DFT results

Na2AgAl3O6 (space group C2/m) | PBE0 (remark: doubtful: it includes the strain energy of another functional's geometry) | energy of mixing from NaAlO2 and AgAlO2 in the R-3m structure 27.42 meV/atom